Simulation summary

Formula; Space group; Method; Result
ScAgPo2; P-3m1; HSE; theoretical band-gap energy 0.71 eV
monoclinic CaGa7; C2/m, No. 12; r²SCAN; "hyperbolic spectral bandwidth Δ(ħω) 0.00 eV; average interband dielectric loss factor ε″ over the 800–2500 nm band 63"
K3Sc2NpTe6; C2/m; r²SCAN+rVV10; "electron effective mass m_e* along the b direction 0.65 m₀; effective electron mass at 8° to the a direction 0.67 m₀; electron effective mass at 8° from c* 1.2 m₀"
monoclinic PdP3O9; Cc, No. 9; r²SCAN; "energy above the hull (EAH) 22 meV per atom; E_coh 4.93 eV per atom; crystal density 3.54 g/cm3"
tetragonal MnAuAl2; P4/mmm, No. 123; r²SCAN; "plasma energy ħω_p 4.71 eV; Fermi velocity v_F (rms) 6.38 ×10⁵ m/s; ρλ 14.9 ×10⁻¹⁶ Ω m²; minimum plasma energy ħω_p 4.45 eV; maximum plasma energy ħω_p 5.19 eV; electrical resistivity times electron mean free path (ρ·λ) for transport along the best axis 13.0 ×10⁻¹⁶ Ω m²"
monoclinic RbLaTe2O8; C2/c, No. 15; r²SCAN; energy separation between the two highest valence bands 0.01 eV
Ti3Mn4Ga; P4/mmm; r²SCAN; ΔE_f -0.19 eV per atom
rhombohedral Er7IrI12; R-3, No. 148; r²SCAN+rVV10; ΔE_f -1.46 eV per atom
trigonal LiTl3Co2Cl8; P-3m1, No. 164; r²SCAN+U+rVV10; occupied Cl 3p band center relative to the valence band maximum -1.79 eV
MnFe3Ni6; P21/m; r²SCAN; "plasma energy ħω_p 5.42 eV; Fermi velocity v_F (rms) 4.94 ×10⁵ m/s; ρλ 11.5 ×10⁻¹⁶ Ω m²; minimum plasma energy ħω_p 5.21 eV; maximum plasma energy ħω_p 5.74 eV; electrical resistivity times electron mean free path (ρ·λ) for transport along the best axis 8.33 ×10⁻¹⁶ Ω m²"
tetragonal Sr2Rh3IrGa4; P-4m2, No. 115; r²SCAN; "shear modulus 36.3 GPa; Young's modulus 97.8 GPa; lateral contraction ratio ν 0.35; crystal density 8.34 g/cm3; bulk modulus under hydrostatic loading 108 GPa; Ranganathan–Ostoja-Starzewski anisotropy index 0.20"
PdGaAl; F-43m; r²SCAN; "CIE 1976 lightness 90; CIE a* -3; CIELAB yellow-blue coordinate b* 38; C* value in CIELAB color space 38"
rhombohedral RbBiS2; R3m, No. 160; r²SCAN+rVV10; "m*_DOS (electrons) 0.35 m₀; effective density of states at the conduction band edge at 300 K 5.1e+18 cm⁻³; ΔE to next CB 1.48 eV; hole effective mass 1.8 m₀; hole density-of-states effective mass 11 m₀; effective density of states in the valence band at 300 K 9.7e+20 cm⁻³"
K3PaF8; I4/mmm; r²SCAN shifted to the HSE06 gap; "refractive index in the long-wavelength limit 1.47; ion-clamped dielectric constant 2.17; 589 nm refractive index 1.49; long-wavelength Δn 0.001; birefringence value (Δn) at λ = 589 nm 0.001; reciprocal dispersive power 64"
CaBiSe2F; P4/nmm; r²SCAN+rVV10; ΔE_f -1.93 eV per atom
SrLaFeO4; I4mm; r²SCAN+U shifted to the HSE06 gap; "refractive index in the long-wavelength limit 2.10; ion-clamped dielectric constant 4.42; 589 nm refractive index 2.17; long-wavelength Δn 0.001; birefringence value (Δn) at λ = 589 nm 0.006; reciprocal dispersive power 23"